First-principles data

We ran PET-MAD-S 1.6 (machine-learned potential) on Zr8SeS3 (Imm2) and found that its bulk modulus is 109 GPa.

We ran PET-MAD-S 1.6 (machine-learned potential) on FrKTiCl6 (F-43m, no. 216) and found that its bulk modulus is 17 GPa.

We ran LDA on Pb3ZnSe2Te2 (Amm2, no. 38) and found that its bulk modulus is 42 GPa.

When NiZnAs (F-43m, no. 216) is calculated with PBEsol, the bulk modulus is 127 GPa.

When Cd2HgZnTeSe2S (Pm) is calculated with Stillinger-Weber (force field), the bulk modulus is 57 GPa.

We ran PBEsol on HfZr3O8 (I-42m) and found that its bulk modulus is 194 GPa.

When Ba2N2Br (C2/c) is calculated with PET-MAD-S 1.6 (machine-learned potential), the bulk modulus is 37 GPa.

When Sc2TiGaO (P4/mmm, no. 123) is calculated with HSE06, the bulk modulus is 113 GPa.

When NbPt3 (P63/mmc, no. 194) is calculated with MACE-MPA-0 (machine-learned potential), the bulk modulus is 265 GPa.

We ran PET-MAD-S 1.6 (machine-learned potential) on TiNbN2 (Pmm2, no. 25) and found that its bulk modulus is 258 GPa.

When Hf4Nb4MgIn (Cmmm) is calculated with PBEsol, the bulk modulus is 114 GPa.

We ran SevenNet-0 (machine-learned potential) on InAl2GaO6 (Cm, no. 8) and found that its bulk modulus is 148 GPa.

We ran PBEsol on LaYTl2TeS3 (Pm, no. 6) and found that its bulk modulus is 32 GPa.

We ran r2SCAN on PbTa2O6 (C2/m) and found that its bulk modulus is 103 GPa.

When La3LuCo4Si4 (I4mm, no. 107) is calculated with PET-OMat-S (machine-learned potential), the bulk modulus is 56 GPa.

We ran PBEsol on CuAuIn2Te4 (I-4, no. 82) and found that its bulk modulus is 51 GPa.

When CdHg2ZnSTe3 (Amm2) is calculated with PBEsol, the bulk modulus is 45 GPa.

We ran HISS on CaPdRuSi2 (I-4m2, no. 119) and found that its bulk modulus is 134 GPa.

When Ba4Si2SeS7 (P1, no. 1) is calculated with PBEsol, the bulk modulus is 32 GPa.

We ran PET-MAD-S 1.6 (machine-learned potential) on Zr3GaC (Pm-3m, no. 221) and found that its bulk modulus is 129 GPa.

When IrPdO2 (R-3m) is calculated with HSE06, the bulk modulus is 215 GPa.

When In3GaP2Sb2 (C2) is calculated with PET-OMat-S (machine-learned potential), the bulk modulus is 48 GPa.

When HfMoCN (P31m, no. 157) is calculated with PET-OMAD-S (machine-learned potential), the bulk modulus is 262 GPa.

When ZrGeS2Se2 (P-3m1, no. 164) is calculated with r2SCAN+rVV10, the bulk modulus is 37 GPa.